Relaxed structures from a DFT study of interstitial H near the interface of amorphous Al2O3 on bixbyite In2O3(001)

They can include metastable forms and reference structures, such as a clean host or a free molecule. Learned potentials proposed many of the starting structures, and made any amorphous part.

A periodic cell (Al44HIn48O138, charge +1), relaxed in r2SCAN:
231
Lattice="10.1571 0 0 0 10.1571 0 0 0 26.5713" pbc="T T T"
O 9.583 3.229 0.003
O 6.486 4.03 0.117
O 1.962 4.511 0.279
O 3.873 9.47 0.346
In 2.673 7.775 0.962
In 7.867 2.69 1.125
In 0.084 4.955 1.102
In 7.6 7.753 1.146
In 0.206 9.831 1.066
In 2.702 2.784 1.244
In 5.285 0.57 1.252
In 5.355 5.433 1.274
O 9.312 1.241 2.09
O 1.2 6.444 2.141
O 6.307 9.097 2.133
O 4.2 4.033 2.228
O 4.006 6.795 2.335
O 1.717 9.178 2.41
O 3.66 1.339 2.545
O 8.73 4.134 2.489
O 6.795 6.344 2.53
O 9.072 8.66 2.466
O 6.5 1.742 2.623
O 1.364 3.641 2.683
In 7.826 0.125 3.326
In 2.655 5.251 3.319
In 9.971 2.679 3.687
In 0.481 7.77 3.654
In 5.516 7.768 3.674
In 4.918 2.683 3.767
In 2.66 0.163 3.995
In 7.793 5.233 4.068
O 1.348 1.713 4.833
O 6.442 3.688 4.83
O 9.106 6.821 4.805
O 4.001 8.735 4.758
O 8.74 1.278 4.869
O 3.658 4.15 4.905
O 1.731 6.367 4.883
O 6.788 9.201 4.855
O 6.319 6.45 5.239
O 1.248 9.12 5.211
O 4.096 1.346 5.278
O 9.209 4.041 5.266
In 0.154 0.508 6.224
In 2.685 2.72 6.223
In 7.778 2.707 6.232
In 5.219 4.913 6.239
In 0.159 5.599 6.224
In 2.672 7.791 6.218
In 7.755 7.793 6.21
In 5.229 9.979 6.208
O 6.336 1.376 7.184
O 1.271 4.065 7.208
O 4.103 6.457 7.2
O 9.183 9.134 7.178
O 3.643 9.223 7.546
O 1.718 1.298 7.582
O 9.116 1.742 7.646
O 6.8 4.142 7.561
O 8.733 6.378 7.556
O 6.413 8.764 7.628
O 4.025 3.679 7.673
O 1.34 6.834 7.653
In 7.753 0.182 8.401
In 2.688 5.262 8.429
In 0.503 2.72 8.758
In 5.575 2.725 8.769
In 4.865 7.815 8.751
In 9.95 7.806 8.756
In 2.686 0.192 9.101
In 7.77 5.268 9.088
O 6.416 6.848 9.85
O 6.796 1.305 9.945
O 4.022 1.764 9.933
O 9.124 3.692 9.862
O 1.327 8.787 9.884
O 8.723 9.235 9.938
O 1.724 4.15 9.985
O 3.638 6.403 9.967
O 6.372 4.087 10.31
O 9.19 6.463 10.336
O 4.093 9.183 10.32
O 1.264 1.391 10.359
In 5.202 0.573 11.32
In 2.686 2.711 11.342
In 7.794 2.735 11.266
In 0.154 4.91 11.278
In 5.252 5.628 11.274
In 7.728 7.818 11.274
In 2.682 7.852 11.28
In 0.119 10.024 11.291
O 4.139 4.066 12.182
O 6.288 9.169 12.219
O 9.187 1.399 12.349
O 1.238 6.464 12.319
O 8.777 4.147 12.63
O 6.796 6.389 12.64
O 6.434 1.859 12.651
O 4.025 6.912 12.679
O 9.088 8.795 12.653
O 1.689 9.223 12.663
O 1.382 3.69 12.764
O 3.647 1.357 12.862
In 7.678 0.172 13.421
In 2.728 5.315 13.372
In 0.408 7.774 13.775
In 4.942 2.81 13.86
In 9.997 2.772 13.896
In 5.505 7.797 13.88
In 7.943 5.346 14.138
In 2.596 0.102 14.261
O 3.98 4.475 14.811
O 8.989 6.999 14.925
O 6.933 9.002 14.864
O 1.103 1.463 15.049
O 4.153 9.056 15.014
O 8.701 1.26 15.125
O 6.743 3.67 15.098
O 5.806 1.307 15.236
O 2.058 6.331 15.233
O 9.4 4.223 15.352
O 6.335 6.353 15.393
O 1.075 8.951 15.438
Al 7.265 2.077 15.772
Al 7.836 7.95 15.888
Al 0.002 0.274 15.993
Al 4.806 0.15 16.095
O 3.37 1.183 16.266
Al 6.083 4.848 16.277
Al 3.101 5.003 16.272
O 1.685 3.899 16.392
Al 1.659 7.439 16.596
Al 1.952 2.112 16.723
Al 0.145 4.809 16.728
O 8.979 9.239 16.686
O 4.692 4.139 17.124
O 7.515 4.928 17.444
O 0.238 6.519 17.381
O 0.625 1.095 17.491
O 7.349 2.051 17.55
O 7.186 7.688 17.503
O 2.923 6.198 17.597
H 8.724 9.384 17.604
O 5.563 9.869 17.617
O 1.566 8.601 17.976
O 9.825 3.921 18.29
Al 8.063 3.477 18.378
O 2.499 2.783 18.453
Al 4.22 3.213 18.538
Al 7.701 6.358 18.482
Al 6.524 0.806 18.726
Al 5.871 8.27 18.651
Al 0.269 7.657 18.94
O 4.164 7.945 19.11
Al 0.754 0.628 19.209
Al 2.673 8.766 19.333
O 5.053 1.826 19.386
Al 1.124 3.538 19.352
Al 3.328 6.159 19.362
O 6.27 6.566 19.469
O 9.001 6.765 19.628
O 6.822 9.398 19.637
O 9.775 9.392 19.57
O 2.483 0.297 19.74
O 7.001 3.828 19.719
O 4.352 4.577 19.652
O 7.765 1.389 20.052
O 0.31 2.124 20.116
O 1.728 7.389 20.113
O 1.904 4.91 20.166
Al 6.067 5.175 20.535
Al 8.273 9.752 20.67
Al 3.926 1.034 20.773
Al 6.503 2.497 20.92
O 3.918 6.297 21.183
Al 3.692 4.262 21.413
Al 8.594 6.697 21.401
Al 9.251 2.209 21.51
O 3.091 2.497 21.483
Al 1.713 6.156 21.645
O 5.519 1.2 21.738
O 5.446 3.946 21.77
O 7.322 5.586 21.771
O 7.909 8.309 21.82
O 3.706 9.489 21.755
O 9.207 0.477 21.993
O 7.749 2.872 22.124
O 10.107 6.065 22.063
Al 3.957 7.737 22.23
O 0.139 3.354 22.426
O 2.461 4.665 22.665
Al 1.81 2.851 22.797
O 2.334 7.42 22.834
O 1.494 0.98 22.952
Al 6.965 4.184 23.114
Al 2.922 10.15 23.205
Al 0.009 0.074 23.416
Al 10.016 4.882 23.443
Al 6.948 8.268 23.362
Al 5.733 1.167 23.486
O 5.227 7.687 23.453
O 0.093 8.573 23.971
O 6.899 9.997 23.981
O 4.106 0.914 24.115
O 6.164 2.712 24.166
O 8.464 4.626 24.182
O 6.142 5.351 24.183
O 7.954 7.332 24.437
Al 1.738 7.71 24.549
O 1.574 3.207 24.569
O 0.855 5.891 24.594
O 2.495 9.349 24.66
O 9.48 1.061 24.777
Al 4.84 6.313 24.899
Al 2.323 4.896 25.179
O 4.098 4.562 25.276
Al 7.504 5.75 25.284
Al 7.924 0.343 25.381
O 3.14 6.797 25.415
Al 9.448 7.748 25.404
Al 0.451 2.261 25.579
Al 5.271 3.264 25.579
Al 3.228 0.473 25.755
O 6.016 6.72 26.288
O 0.883 8.074 26.331
O 8.606 9.133 26.303
O 4.221 2.005 26.43
O 1.596 1.185 26.508
O 6.94 1.171 26.516
O 8.793 6.327 26.557

A periodic cell (Al44HIn48O138, net moment 1 μB), relaxed in r2SCAN:
231
Lattice="10.1571 0 0 0 10.1571 0 0 0 26.5713" pbc="T T T"
O 6.495 4.042 0.096
O 1.959 4.503 0.268
O 3.876 9.466 0.333
In 2.67 7.776 0.966
In 7.867 2.692 1.123
In 0.087 4.951 1.109
In 0.205 9.832 1.068
In 2.704 2.784 1.246
In 7.606 7.753 1.151
In 5.284 0.566 1.252
In 5.361 5.435 1.278
O 9.311 1.244 2.079
O 1.203 6.447 2.134
O 6.309 9.096 2.126
O 4.205 4.029 2.218
O 4.009 6.795 2.326
O 1.72 9.18 2.401
O 3.662 1.337 2.536
O 8.729 4.135 2.482
O 6.8 6.343 2.525
O 9.077 8.662 2.459
O 6.502 1.744 2.612
O 1.362 3.646 2.674
In 7.827 0.126 3.328
In 2.66 5.254 3.323
In 9.974 2.68 3.689
In 0.482 7.769 3.657
In 5.517 7.769 3.678
In 4.922 2.683 3.768
In 2.662 0.163 3.996
In 7.796 5.233 4.071
O 1.352 1.715 4.827
O 6.446 3.687 4.827
O 9.107 6.821 4.801
O 3.999 8.737 4.754
O 8.742 1.278 4.865
O 3.662 4.15 4.9
O 1.732 6.368 4.88
O 6.788 9.202 4.851
O 6.321 6.45 5.234
O 1.247 9.121 5.205
O 4.099 1.347 5.272
O 9.214 4.04 5.261
In 0.156 0.507 6.225
In 2.687 2.72 6.224
In 7.78 2.708 6.234
In 5.222 4.915 6.24
In 0.161 5.598 6.226
In 2.673 7.793 6.219
In 7.758 7.793 6.211
In 5.23 9.982 6.21
O 6.337 1.377 7.187
O 1.273 4.064 7.21
O 4.106 6.459 7.201
O 9.186 9.134 7.18
O 3.646 9.225 7.546
O 1.72 1.298 7.58
O 9.117 1.742 7.645
O 6.801 4.143 7.561
O 8.737 6.377 7.555
O 6.417 8.765 7.627
O 4.025 3.679 7.672
O 1.345 6.834 7.655
In 7.755 0.182 8.402
In 2.691 5.262 8.431
In 4.87 7.815 8.75
In 0.504 2.72 8.757
In 5.576 2.726 8.77
In 9.955 7.806 8.756
In 2.689 0.194 9.1
In 7.773 5.268 9.087
O 4.024 1.767 9.941
O 9.127 3.693 9.866
O 6.42 6.847 9.853
O 1.329 8.79 9.889
O 8.724 9.237 9.944
O 6.799 1.303 9.952
O 1.729 4.152 9.993
O 3.642 6.4 9.974
O 6.375 4.084 10.317
O 9.192 6.466 10.343
O 4.097 9.182 10.323
O 1.265 1.395 10.363
In 5.207 0.572 11.318
In 2.688 2.712 11.345
In 7.8 2.731 11.265
In 0.16 4.913 11.277
In 5.255 5.627 11.273
In 7.729 7.818 11.272
In 2.683 7.851 11.277
In 0.119 10.027 11.287
O 4.144 4.066 12.197
O 6.287 9.168 12.228
O 1.242 6.463 12.33
O 9.194 1.398 12.363
O 8.788 4.143 12.634
O 6.796 6.389 12.65
O 6.442 1.858 12.662
O 4.025 6.917 12.687
O 9.083 8.798 12.659
O 1.687 9.224 12.668
O 1.396 3.691 12.784
O 3.652 1.36 12.876
In 7.683 0.17 13.424
In 2.738 5.318 13.377
In 0.403 7.777 13.769
In 4.949 2.817 13.856
In 10.006 2.768 13.896
In 5.505 7.807 13.874
In 7.953 5.342 14.131
In 2.598 0.101 14.256
O 4.019 4.512 14.827
O 8.995 6.99 14.932
O 6.929 9.007 14.874
O 4.149 9.058 15.03
O 8.704 1.254 15.142
O 1.108 1.457 15.063
O 6.75 3.675 15.102
O 2.059 6.323 15.248
O 5.804 1.317 15.251
O 9.403 4.213 15.362
O 6.357 6.372 15.407
O 1.076 8.944 15.443
Al 7.269 2.08 15.774
Al 7.816 7.924 15.88
Al 10.155 0.265 15.997
Al 4.804 0.155 16.102
O 3.374 1.187 16.295
Al 6.071 4.854 16.263
Al 3.104 5.012 16.276
O 1.695 3.898 16.398
Al 1.653 7.447 16.593
Al 1.948 2.108 16.726
Al 0.153 4.811 16.726
O 8.991 9.209 16.686
O 4.696 4.139 17.134
O 7.505 4.934 17.444
O 0.243 6.518 17.387
O 0.618 1.092 17.496
O 7.183 7.697 17.512
O 7.351 2.051 17.555
O 2.929 6.2 17.606
H 8.659 9.396 17.57
O 5.563 9.871 17.624
O 1.565 8.604 17.979
O 9.823 3.925 18.29
Al 8.059 3.485 18.371
O 2.493 2.781 18.462
Al 4.214 3.209 18.538
Al 7.693 6.361 18.482
Al 6.523 0.809 18.73
Al 5.867 8.274 18.655
Al 0.262 7.661 18.936
O 4.162 7.951 19.12
Al 0.75 0.627 19.211
Al 2.668 8.766 19.338
O 5.051 1.826 19.39
Al 1.118 3.539 19.352
Al 3.326 6.158 19.366
O 6.263 6.567 19.471
O 8.996 6.767 19.628
O 6.82 9.4 19.643
O 9.777 9.391 19.582
O 2.48 0.298 19.743
O 6.999 3.826 19.718
O 4.347 4.573 19.655
O 7.764 1.388 20.058
O 0.305 2.122 20.116
O 1.724 7.388 20.114
O 1.898 4.911 20.165
Al 6.063 5.173 20.533
Al 8.272 9.75 20.674
Al 3.924 1.033 20.774
Al 6.499 2.497 20.92
O 3.921 6.295 21.183
Al 3.69 4.26 21.413
Al 8.589 6.696 21.4
Al 9.243 2.206 21.506
O 3.089 2.496 21.483
Al 1.705 6.154 21.644
O 5.516 1.198 21.738
O 5.443 3.943 21.768
O 7.319 5.583 21.765
O 7.906 8.307 21.82
O 3.702 9.488 21.751
O 9.202 0.477 21.995
O 7.745 2.871 22.122
O 10.101 6.06 22.06
Al 3.953 7.736 22.229
O 0.134 3.353 22.417
O 2.456 4.664 22.658
Al 1.804 2.849 22.792
O 2.328 7.421 22.827
O 1.491 0.978 22.943
Al 6.962 4.182 23.113
Al 2.918 10.149 23.201
Al 0.007 0.073 23.416
Al 10.011 4.877 23.443
O 5.225 7.691 23.446
Al 6.946 8.266 23.364
Al 5.731 1.165 23.487
O 0.088 8.571 23.962
O 6.899 9.996 23.977
O 4.103 0.913 24.108
O 6.16 2.712 24.159
O 8.458 4.622 24.179
O 6.138 5.354 24.171
O 7.952 7.324 24.43
Al 1.733 7.708 24.548
O 1.566 3.208 24.558
O 0.852 5.887 24.584
O 2.491 9.348 24.653
O 9.48 1.063 24.772
Al 4.836 6.305 24.897
Al 2.322 4.897 25.174
O 4.095 4.554 25.26
Al 7.494 5.742 25.29
Al 7.925 0.344 25.38
O 3.136 6.788 25.397
Al 9.443 7.743 25.401
Al 0.451 2.263 25.578
Al 5.271 3.261 25.577
Al 3.227 0.474 25.752
O 6.011 6.716 26.277
O 0.883 8.067 26.317
O 8.604 9.132 26.294
O 4.222 2.004 26.421
O 1.599 1.184 26.495
O 6.935 1.179 26.502
O 9.58 3.233 26.564
O 8.79 6.326 26.551

A periodic cell (Al44HIn48O138, net moment 1 μB), relaxed in r2SCAN:
231
Lattice="10.1571 0 0 0 10.1571 0 0 0 26.5713" pbc="T T T"
O 6.495 4.054 0.101
O 1.957 4.516 0.267
O 3.88 9.479 0.334
In 2.674 7.779 0.955
In 7.872 2.705 1.113
In 0.084 4.965 1.092
In 7.606 7.763 1.146
In 0.21 9.841 1.065
In 5.289 0.578 1.245
In 2.705 2.792 1.242
In 5.354 5.443 1.266
O 9.311 1.251 2.077
O 1.202 6.449 2.131
O 6.308 9.104 2.126
O 4.205 4.035 2.22
O 4.008 6.798 2.326
O 1.721 9.177 2.399
O 3.663 1.341 2.536
O 8.736 4.141 2.473
O 6.8 6.346 2.519
O 9.077 8.668 2.459
O 6.505 1.75 2.611
O 1.366 3.645 2.675
In 7.824 0.128 3.321
In 2.66 5.252 3.316
In 0.479 7.766 3.65
In 9.977 2.675 3.68
In 5.518 7.765 3.669
In 4.92 2.68 3.762
In 2.666 0.155 3.988
In 7.792 5.226 4.06
O 1.351 1.703 4.823
O 6.446 3.678 4.823
O 9.107 6.809 4.795
O 4 8.726 4.753
O 6.791 9.193 4.849
O 8.745 1.268 4.86
O 3.658 4.141 4.899
O 1.729 6.357 4.877
O 6.317 6.438 5.229
O 1.25 9.109 5.201
O 4.101 1.335 5.27
O 9.21 4.028 5.253
In 0.155 0.49 6.216
In 2.686 2.703 6.217
In 7.78 2.691 6.224
In 5.221 4.901 6.235
In 0.16 5.581 6.217
In 2.672 7.777 6.214
In 7.755 7.775 6.203
In 5.228 9.964 6.205
O 6.339 1.356 7.18
O 1.269 4.043 7.207
O 4.103 6.439 7.198
O 9.188 9.111 7.174
O 8.733 6.353 7.55
O 3.645 9.204 7.547
O 1.722 1.275 7.579
O 9.116 1.718 7.637
O 6.798 4.119 7.556
O 6.414 8.742 7.623
O 4.024 3.658 7.668
O 1.343 6.813 7.651
In 7.759 0.153 8.39
In 2.687 5.237 8.421
In 4.867 7.79 8.746
In 9.948 7.778 8.748
In 0.507 2.689 8.75
In 5.572 2.696 8.758
In 2.682 0.164 9.101
In 7.776 5.232 9.08
O 6.417 6.811 9.844
O 6.796 1.261 9.939
O 4.022 1.736 9.939
O 9.13 3.656 9.855
O 1.321 8.757 9.89
O 8.719 9.205 9.945
O 1.736 4.116 9.993
O 3.635 6.367 9.969
O 6.377 4.04 10.313
O 9.196 6.428 10.336
O 4.087 9.146 10.33
O 1.254 1.36 10.372
In 7.809 2.67 11.243
In 5.207 0.535 11.306
In 2.687 2.675 11.346
In 0.175 4.882 11.267
In 5.245 5.582 11.253
In 2.659 7.81 11.275
In 7.731 7.771 11.266
In 0.116 9.98 11.298
O 4.145 4.031 12.218
O 6.287 9.131 12.226
O 9.197 1.341 12.404
O 1.233 6.421 12.352
O 6.452 1.801 12.645
O 8.815 4.064 12.592
O 6.774 6.338 12.63
O 4.008 6.88 12.666
O 9.076 8.743 12.662
O 1.669 9.174 12.687
O 1.421 3.656 12.803
O 3.638 1.316 12.874
In 2.753 5.288 13.403
In 7.688 0.11 13.451
In 4.948 2.759 13.835
In 0.379 7.727 13.805
In 5.455 7.824 13.812
In 10.037 2.705 13.887
In 7.921 5.214 14.054
In 2.563 0.068 14.266
O 4.103 4.532 14.869
O 8.925 6.868 14.862
O 6.942 8.926 14.885
O 4.141 9.053 15.019
O 1.076 1.4 15.086
O 6.72 3.612 15.052
O 8.673 1.087 15.244
O 5.812 1.269 15.216
O 2.096 6.295 15.246
O 9.341 4.09 15.343
O 6.3 6.317 15.354
O 1.038 8.889 15.486
Al 7.269 2.036 15.781
Al 7.596 7.602 15.759
Al 4.783 0.157 16.095
Al 10.148 0.197 16.068
Al 5.938 4.777 16.169
O 3.357 1.193 16.283
Al 3.081 4.972 16.299
O 1.649 3.879 16.353
Al 1.921 2.098 16.739
Al 0.076 4.776 16.685
Al 1.666 7.338 16.656
O 9.129 9.082 17.003
O 4.627 4.097 17.156
O 0.125 6.51 17.224
H 8.289 9.417 17.338
O 7.411 4.905 17.367
O 7.135 7.668 17.447
O 0.621 1.083 17.528
O 7.299 2.066 17.553
O 2.864 6.161 17.633
O 5.591 9.9 17.587
O 1.462 8.516 18.035
O 9.756 3.946 18.276
Al 7.976 3.507 18.377
Al 7.574 6.302 18.444
Al 9.918 8.032 18.443
O 2.42 2.801 18.462
Al 4.145 3.208 18.576
Al 5.839 8.306 18.62
Al 6.478 0.844 18.741
O 4.13 8.02 19.005
Al 0.735 0.702 19.271
O 4.986 1.817 19.379
Al 1.062 3.603 19.352
Al 3.318 6.22 19.413
O 6.184 6.607 19.415
Al 2.591 8.736 19.377
O 8.902 6.902 19.492
O 6.816 9.424 19.607
O 9.728 9.511 19.616
O 6.93 3.928 19.713
O 4.26 4.57 19.675
O 2.438 0.289 19.768
O 7.702 1.452 20.045
O 0.275 2.198 20.153
O 1.84 4.912 20.224
O 2.063 7.34 20.299
Al 5.925 5.328 20.611
Al 8.227 9.838 20.681
Al 3.924 1.023 20.787
Al 6.494 2.584 20.925
O 4.268 6.279 21.218
Al 8.56 6.779 21.3
Al 3.695 4.245 21.438
O 3.095 2.49 21.509
Al 9.261 2.276 21.566
O 5.534 1.236 21.732
O 7.291 5.681 21.745
Al 1.647 6.172 21.652
O 5.447 3.951 21.789
O 7.887 8.375 21.805
O 3.728 9.506 21.766
O 9.171 0.545 22.016
O 10.044 6.116 22.027
O 7.76 2.962 22.107
Al 3.984 7.731 22.211
O 0.147 3.397 22.494
O 2.481 4.689 22.67
Al 1.822 2.866 22.817
O 1.489 0.983 22.933
O 2.389 7.367 22.863
Al 6.938 4.241 23.102
Al 2.928 0.005 23.203
Al 0.005 0.087 23.406
Al 9.957 4.949 23.426
Al 6.939 8.301 23.36
Al 5.732 1.195 23.481
O 5.216 7.755 23.493
O 0.102 8.581 23.947
O 6.906 10.034 23.976
O 4.107 0.931 24.113
O 6.161 2.744 24.156
O 8.427 4.67 24.178
O 6.12 5.406 24.164
O 7.949 7.371 24.434
O 1.652 3.17 24.59
O 0.857 5.879 24.565
Al 1.75 7.717 24.55
O 2.491 9.364 24.655
O 9.495 1.073 24.776
Al 4.829 6.363 24.899
Al 2.329 4.888 25.166
O 4.107 4.59 25.287
Al 7.479 5.791 25.282
Al 7.931 0.368 25.377
O 3.133 6.815 25.442
Al 9.444 7.778 25.396
Al 0.474 2.267 25.578
Al 5.272 3.281 25.577
Al 3.232 0.487 25.751
O 6.017 6.743 26.286
O 0.879 8.078 26.312
O 8.61 9.159 26.299
O 4.225 2.019 26.424
O 1.601 1.183 26.517
O 6.938 1.196 26.501
O 9.589 3.243 26.549
O 8.791 6.349 26.543

A periodic cell (Al44HIn48O138, charge -1), relaxed in r2SCAN:
231
Lattice="10.1571 0 0 0 10.1571 0 0 0 26.5713" pbc="T T T"
O 6.473 3.999 0.141
O 1.929 4.516 0.211
O 3.853 9.447 0.351
In 2.649 7.736 0.923
In 0.068 4.948 1.046
In 7.854 2.673 1.126
In 7.576 7.73 1.131
In 0.193 9.807 1.053
In 2.684 2.797 1.198
In 5.312 5.414 1.234
In 5.26 0.553 1.257
O 9.3 1.219 2.097
O 1.175 6.418 2.136
O 6.289 9.078 2.136
O 4.174 4.023 2.228
O 3.981 6.779 2.324
O 1.7 9.15 2.41
O 3.635 1.336 2.543
O 8.728 4.121 2.482
O 6.763 6.316 2.519
O 9.051 8.637 2.467
O 6.482 1.722 2.638
O 1.356 3.622 2.66
In 7.813 0.105 3.322
In 2.634 5.234 3.309
In 0.468 7.751 3.644
In 9.965 2.665 3.672
In 5.499 7.744 3.663
In 4.895 2.671 3.76
In 2.644 0.146 3.982
In 7.779 5.216 4.053
O 1.337 1.702 4.832
O 6.428 3.672 4.826
O 9.095 6.802 4.803
O 3.991 8.717 4.754
O 8.731 1.262 4.868
O 3.642 4.136 4.907
O 1.719 6.351 4.881
O 6.778 9.18 4.854
O 6.309 6.433 5.236
O 1.238 9.106 5.21
O 4.083 1.327 5.277
O 9.2 4.026 5.259
In 0.146 0.495 6.226
In 2.676 2.701 6.229
In 7.769 2.692 6.23
In 5.212 4.894 6.242
In 0.148 5.582 6.226
In 2.663 7.775 6.219
In 7.747 7.774 6.212
In 5.221 9.962 6.207
O 6.331 1.359 7.178
O 1.263 4.048 7.21
O 4.095 6.44 7.199
O 9.178 9.116 7.179
O 3.636 9.205 7.545
O 1.713 1.278 7.585
O 9.113 1.728 7.643
O 6.798 4.128 7.559
O 8.728 6.362 7.557
O 6.406 8.749 7.624
O 4.021 3.662 7.674
O 1.332 6.816 7.651
In 7.752 0.163 8.41
In 2.682 5.246 8.444
In 0.499 2.701 8.774
In 5.574 2.709 8.782
In 4.863 7.796 8.762
In 9.95 7.789 8.774
In 2.68 0.169 9.115
In 7.769 5.256 9.102
O 6.425 6.842 9.845
O 6.797 1.29 9.934
O 4.016 1.74 9.929
O 9.121 3.675 9.866
O 1.335 8.761 9.892
O 8.729 9.218 9.946
O 1.716 4.13 9.989
O 3.636 6.391 9.969
O 6.371 4.075 10.305
O 9.2 6.44 10.338
O 4.097 9.161 10.319
O 1.254 1.367 10.364
In 5.201 0.544 11.336
In 7.801 2.719 11.28
In 0.152 4.89 11.319
In 5.258 5.622 11.294
In 2.688 7.833 11.317
In 7.742 7.805 11.31
In 0.13 9.996 11.334
In 2.685 2.687 11.36
O 4.138 4.053 12.168
O 6.299 9.154 12.241
O 1.247 6.443 12.347
O 9.184 1.377 12.379
O 6.424 1.841 12.61
O 8.775 4.119 12.643
O 6.812 6.368 12.611
O 4.044 6.896 12.693
O 9.118 8.768 12.673
O 1.706 9.209 12.669
O 3.639 1.323 12.845
O 1.371 3.658 12.769
In 2.743 5.287 13.402
In 7.672 0.164 13.465
In 10.009 2.723 13.946
In 4.942 2.765 13.86
In 0.437 7.746 13.852
In 5.524 7.767 13.954
In 7.889 5.304 14.154
In 2.588 0.087 14.307
O 3.896 4.321 14.821
O 8.956 6.934 14.885
O 7.029 8.946 14.875
O 6.722 3.625 15.04
O 4.215 9.098 15.023
O 5.885 1.262 15.146
O 1.077 1.421 15.102
O 8.702 1.156 15.209
O 2.146 6.312 15.239
O 6.153 6.202 15.285
O 9.354 4.141 15.376
O 1.208 8.925 15.45
Al 7.293 2.076 15.799
Al 8.002 8.019 15.946
Al 4.833 0.227 16.084
Al 10.136 0.158 16.141
O 3.399 1.256 16.216
Al 6.035 4.761 16.259
Al 3.118 4.98 16.305
O 1.66 3.909 16.422
Al 1.947 2.113 16.747
Al 0.097 4.771 16.748
Al 1.77 7.347 16.69
O 9.281 8.863 16.831
O 4.643 4.131 17.151
O 0.258 6.467 17.271
O 7.481 5.004 17.369
O 7.017 7.715 17.382
O 0.693 1.05 17.539
O 7.117 2.382 17.512
O 3.085 6.274 17.583
O 5.644 10.06 17.577
H 8.317 0.396 17.706
O 1.48 8.523 18.053
O 9.768 3.936 18.332
Al 7.974 3.618 18.417
Al 7.422 6.393 18.421
Al 9.897 8.043 18.353
Al 7.008 0.764 18.493
O 2.445 2.796 18.479
Al 5.841 8.518 18.523
Al 4.168 3.25 18.603
O 4.172 8.249 18.992
Al 0.729 0.655 19.277
Al 3.815 6.437 19.319
O 5.923 6.532 19.273
Al 1.07 3.531 19.401
O 8.785 6.925 19.44
Al 2.561 8.725 19.412
O 4.965 1.964 19.53
O 6.86 9.421 19.626
O 6.904 3.995 19.735
O 4.186 4.627 19.702
O 9.771 9.437 19.655
O 2.42 0.272 19.814
O 7.783 1.501 20.038
O 0.276 2.129 20.173
O 2.227 7.194 20.216
O 1.78 4.663 20.506
Al 5.892 5.311 20.651
Al 8.249 9.798 20.683
Al 3.94 1.025 20.771
Al 6.392 2.531 20.828
O 4.409 6.38 21.236
Al 8.547 6.774 21.259
Al 3.58 4.18 21.423
Al 9.163 2.247 21.497
O 3.062 2.419 21.596
Al 1.658 6.142 21.58
O 7.267 5.707 21.738
O 5.54 1.173 21.756
O 5.372 3.941 21.796
O 7.889 8.353 21.825
O 3.708 9.493 21.796
O 9.122 0.527 22.036
O 10.04 6.124 21.979
O 7.671 2.943 22.067
Al 3.986 7.746 22.238
O 0.08 3.356 22.502
Al 1.759 2.826 22.826
O 2.54 4.657 22.848
O 2.365 7.336 22.818
O 1.439 0.955 22.981
Al 6.875 4.194 23.074
Al 2.908 0.024 23.2
Al 10.115 0.068 23.407
Al 9.916 4.941 23.369
Al 6.926 8.275 23.357
Al 5.722 1.169 23.483
O 5.199 7.749 23.554
O 0.086 8.561 23.957
O 6.884 9.998 24.006
O 4.097 0.91 24.146
O 8.396 4.649 24.148
O 6.149 2.709 24.185
O 6.09 5.369 24.17
O 7.934 7.348 24.443
O 0.796 5.879 24.549
Al 1.732 7.689 24.496
O 1.614 3.112 24.608
O 2.487 9.329 24.642
O 9.457 1.026 24.809
Al 4.814 6.356 24.891
Al 2.319 4.841 25.055
Al 7.471 5.766 25.246
Al 7.901 0.319 25.396
O 4.109 4.579 25.385
O 3.107 6.795 25.405
Al 9.443 7.729 25.386
Al 0.438 2.222 25.578
Al 5.258 3.252 25.592
Al 3.215 0.443 25.746
O 6.009 6.724 26.293
O 0.86 8.06 26.329
O 8.594 9.108 26.313
O 4.211 1.985 26.447
O 1.576 1.146 26.531
O 6.929 1.139 26.548
O 8.772 6.307 26.544
O 9.566 3.196 26.569
